Calculated properties

## InGaZnO₄ in a low-density amorphous state at 5.53 g/cm³, O atom (bonded to 1 In, 1 Ga and 1 Zn at 1.81 to 2.07 Å), undefected host, quenched structure no. 2
r2SCAN with semicore states results
remark: such values missed their lab check; a learned potential made the glass
quadrupole coupling C_Q of ¹⁷O: 4.89 MHz